Computed values

Pu<sub>3</sub>YK<sub>4</sub>O<sub>12</sub> (No. 139) / r2SCAN / electron mass (in the ab plane) 4.2 m_e / electron mass (along c) 37 m_e